Computed values

Ga$_{2}$Al$_{6}$N$_{7}$P [P3m1], Al$_\text{Ga}^{0}$ center (next to 4 N), vs. pure elements, 48 atoms/cell by r2SCAN meta-GGA => E$_{f}$ -1.9 eV
Zr$_{2}$B [R3m], V$_\text{Zr}^{0}$ center (site 1 of 4), 24-atom host supercell, Zr-rich regime by DFT-LDA (remark: doubtful: it includes the strain energy of another functional's geometry) => E$_{f}$ 4.4 eV
TaW3S7Se [Cm], neutral S interstitial, 24-atom cell, from the pure elements by r2SCAN+D3(BJ) (remark: doubtful: the cells may differ in a second way, such as a distortion that only some of them made, so their differences needn't come from the stated change) => E$_{f}$ 2.5 eV
Ti3V2C5 [C2/m], neutral V vacancy, 30-atom cell, from the pure elements by DFT (PBEsol) => E$_{f}$ 7.0 eV
In6GaAlN8 [Pm], neutral In vacancy (site 4 of 6), 32-atom cell, from the pure elements by DFT (PBEsol) => E$_{f}$ 6.4 eV
CaAlB3O7 [Cmme], neutral Al-on-B antisite (site 2 of 2), 48-atom cell, from the pure elements by HSE06 hybrid DFT (remark: doubtful: it includes the strain energy of another functional's geometry) => E$_{f}$ 0.4 eV
Li2ZnGeO4 [Pmn21], neutral Ge-on-Zn antisite, 32-atom cell, from the pure elements by DFT (PBEsol) => E$_{f}$ 2.0 eV
Ti$_{4}$SiC$_{2}$As [P-6m2], V$_\text{Ti}^{0}$ center (site 1 of 2), vs. pure elements, 32 atoms/cell by r2SCAN meta-GGA => E$_{f}$ 4.7 eV
ScNi6P4 [P-6m2], neutral H interstitial, 33-atom cell, from the pure elements by MS-PBEl (remark: doubtful: it includes the strain energy of another functional's geometry) => E$_{f}$ 1.4 eV
BaMgAg [P4/nmm], V$_\text{Mg}^{0}$ center, vs. pure elements, 24 atoms/cell by MACE-MPA-0 (machine-learned potential) => E$_{f}$ 0.8 eV
IrAg2Zn5 [C2/m], neutral Zn-on-Ir antisite, 32-atom cell, from the pure elements by DFT (PBEsol) (remark: doubtful) => E$_{f}$ 0.9 eV
Ti3VSi2Ge2 [Pmmm], neutral Ti vacancy (site 3 of 3), 32-atom cell, from the pure elements by DFT-LDA (remark: doubtful: it includes the strain energy of another functional's geometry) => E$_{f}$ 2.4 eV
Cs$_{2}$TeI$_{4}$ [I4/mmm], V$_\text{Cs}^{0}$ center, vs. pure elements, 28 atoms/cell by DFT (PBEsol) => E$_{f}$ 3.6 eV
K$_{2}$NaInAs$_{2}$ [C2/c], In$_\text{K}^{0}$ center, vs. pure elements, 24 atoms/cell by LAK (remark: doubtful: it includes the strain energy of another functional's geometry) => E$_{f}$ 1.3 eV
In$_{2}$PSb [Pm], Sb$_\text{i}^{0}$ center, vs. pure elements, 24 atoms/cell by HSE06 hybrid DFT (remark: doubtful: it includes the strain energy of another functional's geometry) => E$_{f}$ 2.9 eV
Sc$_{6}$ZrSe$_{8}$ [I4/mmm], V$_\text{Se}^{0}$ center (5-fold site), vs. pure elements, 30 atoms/cell by DFT (PBEsol) (remark: doubtful) => E$_{f}$ 3.8 eV